DFT results

crystal, symmetry, theory, remark, result
Sn2MoO6, P321, r2SCAN+U, -, magnitude of ms(Mo) with SOC 1.12 μ_B
LiAc2RhO6, C2/m, r2SCAN meta-GGA, -, calculated full band gap of the gapped spin channel 3.14 eV
W3MoFe8, P3m1, r2SCAN meta-GGA, -, G-modulus 117 GPa; Young's modulus E 297 GPa; Poisson's ratio 0.27; ρ_calc 11.7 g cm⁻³; bulk modulus B 220 GPa; A^U 0.04
Sc3Au4In, P4/mmm, r2SCAN meta-GGA, -, In-site Vzz 5.92 ×10²¹ V/m²; ηQ(In) 0.00; In quadrupolar coupling magnitude 111 MHz; highest nuclear quadrupole resonance frequency of indium 18.4 MHz
Sr3ScAs3, Pnma, r2SCAN+rVV10, -, "hole effective mass along c 1.6 m_0; hole effective mass along [010] 2.3 m_0; m*h,a 6.4 m_0"
Hf2CoAs, P21/m, r2SCAN meta-GGA, -, E_f -0.76 eV/atom
Ba3Mg4, I4/mmm, r2SCAN meta-GGA, -, shortest Mg–Mg bond length 3.16 Å; Ba–Mg nearest-neighbor distance 3.82 Å
Pr2HfS5, Pnma, HSE06 hybrid DFT, 4f levels left out, calculated band gap 1.79 eV